Q: What does r2SCAN meta-GGA give for SrGeN2O8 (space group C2/m, monoclinic)?
A: The mean distance from the N site to its 4 nearest neighbours is 1.380 Å.

Q: What does r2SCAN meta-GGA give for KZrNO5 (space group C2/c, monoclinic)?
A: The mean distance from the N site to its 4 nearest neighbours is 1.386 Å.

Q: What does r2SCAN meta-GGA give for InGa2N2Sb (space group Cm, monoclinic)?
A: The mean distance from the N site to its 4 nearest neighbours is 2.075 Å.

Task: estimate the r2SCAN meta-GGA result for In2Al2N3Sb (space group Cm, monoclinic).
Answer: mean distance from the N site to its 4 nearest neighbours 2.094 Å

Q: What does r2SCAN meta-GGA give for In3AlN4 (space group Pm)?
A: The mean distance from the N site to its 4 nearest neighbours is 2.100 Å.

Q: What does r2SCAN meta-GGA give for InGaAlN3 (space group Cm)?
A: The mean distance from the N site to its 4 nearest neighbours is 2.004 Å.

Task: estimate the r2SCAN meta-GGA result for In5N3As2 (space group C2, monoclinic).
Answer: mean distance from the N site to its 4 nearest neighbours 2.204 Å

Task: estimate the r2SCAN meta-GGA result for In3Ga4NAs6 (space group Cm, monoclinic).
Answer: mean distance from the N site to its 4 nearest neighbours 2.197 Å

Q: What does r2SCAN meta-GGA give for Hg2Ge2N3As (space group C2, monoclinic)?
A: The mean distance from the N site to its 4 nearest neighbours is 2.189 Å.

Q: What does HSE06 hybrid DFT give for CaSnN2O8 (space group C2/m, monoclinic)?
A: The mean distance from the N site to its 4 nearest neighbours is 1.360 Å.